Simulation summary

* monoclinic BiAs7Se12 [Pm]: rev-vdW-DF2 theoretical VBM–CBM gap 0.59 eV
* CsCl-type cadmium oxide, pressurized to 6 GPa: r2SCAN meta-GGA theoretical VBM–CBM gap 0.00 eV [lab value: CdO (Fm-3m) at ambient pressure: optical gap = 2.2 eV]
* orthorhombic Cd3MgS3Se [Pmmm], -0.75% (100) biaxial strain: HSE06 hybrid DFT theoretical VBM–CBM gap 0.92 eV
* tetragonal triiron boride [I-42m], -3.6% (100) biaxial strain: GGA-PBEsol theoretical VBM–CBM gap 0.00 eV
* tetragonal CrLaCl2F4 [I4/mmm], +1% (001) biaxial strain: GGA-PBEsol theoretical VBM–CBM gap 1.41 eV
* C2H6Cd [P21/c], at 4 GPa: r2SCAN+D3(BJ) theoretical VBM–CBM gap 4.18 eV
* Fe2Co3Ga [Cmmm]: r2SCAN-L theoretical VBM–CBM gap 0.00 eV
* hexagonal CuBaSb [P6_3/mmc], +1.5% biaxial strain in (10-10), no Poisson relaxation: GGA-PBEsol theoretical VBM–CBM gap 0.00 eV
* rhombohedral scandium(III) selenide [R-3]: B3LYP theoretical VBM–CBM gap 2.23 eV [lab value: Sc2Se3 (Fddd): band gap = 2.13 eV]
* tetragonal SnFe2Ti [P4/mmm], using the TiFe2Al cell parameters: HSE06 hybrid DFT theoretical VBM–CBM gap 0.38 eV
* monoclinic Zn2Cd2Se3Te [C2]: GW (G0W0@r2SCAN) theoretical VBM–CBM gap 1.72 eV
* monoclinic Cd11Mn3 [C2/m]: GGA-PBEsol theoretical VBM–CBM gap 0.00 eV
* trigonal PtSnHfS6 [P3m1], using the HfSnPtSe6 cell parameters: HSE06+D3(BJ) theoretical VBM–CBM gap 1.52 eV
* orthorhombic GaAlPd2Mg6 [Pmm2], [010] axis strained uniaxially by +1%: HSE12s theoretical VBM–CBM gap 0.00 eV
* Nb2MoO8 [Cmm2]: PBEsol0 theoretical VBM–CBM gap 3.19 eV
* monoclinic AgSeO3 [P2_1/m]: evGW0@PBEsol theoretical VBM–CBM gap 1.83 eV